Formula & Space group & Theory & Remark & Surface-to-bulk band gap ratio (semilocal DFT) [%] \\
\hline
MgZn$_{2}$Be$_{3}$Te$_{6}$ & Pna2$_{1}$ & derived from a search for surface states (r2SCAN+rVV10) & may differ on a face or cut of like energy & 98 \\
PbI$_{2}$ & Fd$\bar{3}$m & derived from a search for surface states (r2SCAN+rVV10) & may differ on a face or cut of like energy & 85 \\
MgZn$_{2}$Be$_{2}$Te$_{5}$ & C2 & derived from a search for surface states (r2SCAN+rVV10) & may differ on a face or cut of like energy & 92 \\
CaScAl$_{3}$O$_{7}$ & P$\bar{1}$ & derived from a search for surface states (r2SCAN) & - & 90 \\
CaMg$_{2}$AsP & P2$_{1}$/c & derived from a search for surface states (r2SCAN) & - & 100 \\
BeSi$_{4}$O$_{9}$ & C2 & derived from a search for surface states (r2SCAN) & may differ on a face or cut of like energy & 89 \\
InGa3N4 & P-43m & derived from a search for surface states (r2SCAN) & - & 91 \\
clinopyroxene MgGeO$_{3}$ & - & derived from a search for surface states (r2SCAN) & may differ on a face or cut of like energy & 97 \\
IrSiS & P2$_{1}$/c & derived from a search for surface states (r2SCAN) & - & 72 \\
CuBe$_{4}$Te$_{3}$SeI & P1 & derived from a search for surface states (r2SCAN) & - & 82 \\
SrC$_{2}$-II & C2/c & derived from a search for surface states (r2SCAN) & may differ on a face or cut of like energy & 89 \\
GaPO$_{4}$ & Pbca & derived from a search for surface states (r2SCAN) & - & 95 \\
GaAl$_{2}$Si$_{2}$As$_{3}$ & Pmn2$_{1}$ & derived from a search for surface states (r2SCAN) & - & 78 \\